DFT results

Th2N2Te (space group I4/mmm) was studied in r2SCAN+rVV10, where its crystallographic density Dx equals 9.42 g cm⁻³, its energy above the convex hull of competing phases equals -360 meV atom⁻¹ and its atomization energy per atom equals 7.11 eV per atom. As measured, it has a density of 9.44 g/cm³ (U2N2Sb type, X-ray density, X-ray diffraction).

Within PBE, PtV9 (space group P4/mmm) is found to have a crystallographic density Dx of 7.96 g cm⁻³, an energy above the convex hull of competing phases of 67 meV atom⁻¹, an atomization energy per atom of 5.53 eV per atom and an electronic DOS g(EF) of 1.30 per eV per atom.

Sc4LuN5 (space group R-3m) was studied in r2SCAN, where its crystallographic density Dx equals 6.00 g cm⁻³, its energy above the convex hull of competing phases equals 15 meV atom⁻¹ and its atomization energy per atom equals 6.58 eV per atom.

CsK5I6O18 (space group P1) (no spin) was studied in r2SCAN, where its crystallographic density Dx equals 4.18 g cm⁻³ and its atomization energy per atom equals 3.12 eV per atom.

Within r2SCAN+rVV10, YPS4 (space group P-1) is found to have a crystallographic density Dx of 2.91 g cm⁻³, an energy above the convex hull of competing phases of 15 meV atom⁻¹ and an atomization energy per atom of 4.59 eV per atom.

Pd4Ba5As4 (space group Immm) was studied in PBEsol, where its crystallographic density Dx equals 6.73 g cm⁻³ and its electronic DOS g(EF) equals 0.28 per eV per atom.

Within r2SCAN, LaAlSi3 (space group I4mm) (no spin) is found to have a crystallographic density Dx of 4.18 g cm⁻³, an atomization energy per atom of 4.56 eV per atom and an electronic DOS g(EF) of 0.35 per eV per atom.

HfZr2 (space group P-6m2) (no spin) was studied in r2SCAN, where its crystallographic density Dx equals 8.74 g cm⁻³, its atomization energy per atom equals 5.88 eV per atom and its electronic DOS g(EF) equals 0.882 per eV per atom.